Calculated properties

## La$_{5}$BiS$_{4}$ in I4/mmm, no. 139
HSE06 hybrid DFT results
computed VBM–CBM gap: 0.00 eV